Simulation summary

WC predicts that Ag$_{4}$SbAs$_{3}$Se$_{4}$ (Pm, no. 6) has a density of states within about 0.4 eV of the Fermi level of 0.141 states/eV per atom. DFT-PBEsol predicts that neutral antisite Ba on the Zr sublattice (BaZr) in Ba$_{3}$Zr$_{2}$TaO$_{9}$ (P$\bar{3}$m1, no. 164) (30-atom supercell, referenced to the pure elements) has a formation energy of 2.97 eV.